Si vacancy with added 3 H near the interface of SiO2 on the polar faces of 4H-SiC, 0.7 Å into the 4H-SiC from its (0001) silicon-face interface with SiO₂ (interface 1) | HSE06 hybrid DFT (remark: one site in one model; one charge is only metastable; this method missed its lab check) | transition level above valence band of 4H-SiC (+1/0) -0.05 eV